Simulation summary

Task: estimate the scalar-relativistic ωB97M-V result for an isolated Au⁰–Tl⁰ atom pair (lowest-energy spin-unrestricted solution found) (remark: unlike r2SCAN's).
Answer: net number of unpaired spins (0.5 Å apart) 2

Q: What does scalar-relativistic MP2 give for an isolated S⁰–Pb⁰ atom pair (lowest-energy spin-unrestricted solution found) (remark: unlike r2SCAN's)?
A: The net number of unpaired spins (0.45 Å apart) is 2.

Q: What does scalar-relativistic Hartree-Fock give for an isolated Fe⁰–Ge⁰ atom pair (lowest-energy spin-unrestricted solution found) (remark: unlike r2SCAN's)?
A: The net number of unpaired spins (0.7 Å apart) is 2, the net number of unpaired spins (1.1 Å apart) is 4, the net number of unpaired spins (1.2 Å apart) is 6, the net number of unpaired spins (1.3 Å apart) is 6, the net number of unpaired spins (1.4 Å apart) is 6 and the net number of unpaired spins (1.5 Å apart) is 6.

Q: What does scalar-relativistic r²SCAN give for an isolated Fe⁰–Bi⁰ atom pair (lowest-energy spin-unrestricted solution found)?
A: The net number of unpaired spins (0.8 Å apart) is 3, the net number of unpaired spins (0.9 Å apart) is 3, the net number of unpaired spins (1 Å apart) is 1, the net number of unpaired spins (1.1 Å apart) is 3, the net number of unpaired spins (1.2 Å apart) is 3 and the net number of unpaired spins (1.3 Å apart) is 1.